Hf3GeN2 [P63/mmc]; r2SCAN; D_calc 12.68 g/cc; energy relative to the most stable decomposition products 96 meV/atom; cohesion energy 6.89 eV atom⁻¹; density of states at the Fermi level 0.28 per eV per atom